DFT results

harmonic transition-state theory on rev-vdW-DF2 run on reaction Ir(CH2CHCHCH2)(Cp)* → Ir(cyclo[CCHCHCHCH])(CH2CHCHCH2)* + H* on Ir(211) precovered with 7.7 NH per nm², supercell area of 1.82 nm² (remark: this method missed its lab check on clean surfaces' barriers; may be too fast, as any rise to the separated fragments isn't counted) finished: log10 k_fwd (s⁻¹) at 200 °C = 2.1, log10 k_fwd (s⁻¹) at 300 °C = 4.0, log10 k_fwd (s⁻¹) at 400 °C = 5.3
harmonic transition-state theory on r2SCAN+rVV10//rev-vdW-DF2 run on elementary step MoO2I2* → MoO2I* + I* on Si-covered Mo(321) with 5.4 preadsorbed Si atoms per nm², supercell area of 1.11 nm² (remark: the same calculation in rev-vdW-DF2 missed its lab check on clean surfaces' barriers; it may split as it lands; may be too fast, as any rise to the separated fragments isn't counted) finished: log10 k_fwd (s⁻¹) at 200 °C = 9.1, log10 k_fwd (s⁻¹) at 300 °C = 9.7, log10 k_fwd (s⁻¹) at 400 °C = 10.1
harmonic transition-state theory on r2SCAN+rVV10//rev-vdW-DF2 run on CH2C(CH2)NH2* → CH2C(CH2)NH* + H* step on the (001) face of Al/Cu-terminated η2-CuAl, indexed with b < c < a (remark: the same calculation in rev-vdW-DF2 missed its lab check on barriers) finished: log10 k_fwd (s⁻¹) at 200 °C = 2.3, log10 k_fwd (s⁻¹) at 300 °C = 4.1, log10 k_fwd (s⁻¹) at 400 °C = 5.3, log10 of the backward rate constant in site⁻¹ s⁻¹ at 300 °C and unit coverages = 0.6
harmonic transition-state theory on r2SCAN+rVV10//rev-vdW-DF2 run on reaction Rh(Me-amd)(CO)2* → Rh(CH3NC(CH3)NCH2)(CO)2* + H* on Rh(111) precovered with 10.2 Si per nm², 1.57 nm² cell, Me-amd: N,N'-dimethylacetamidinate (remark: the same calculation in rev-vdW-DF2 missed its lab check on clean surfaces' barriers; the surface itself rearranges; the slab's lower magnetic state isn't used; may be too fast, as any rise to the separated fragments isn't counted) finished: log10 k_fwd (s⁻¹) at 200 °C = -2.5, log10 k_fwd (s⁻¹) at 300 °C = 0.2, log10 k_fwd (s⁻¹) at 400 °C = 2.1